DFT results

| Compound | Symmetry | Theory | Formation energy [eV/atom] |
|---|---|---|---|
| Au$_{2}$CaSiTe$_{4}$ | I-42m | HSE06 | -0.5 |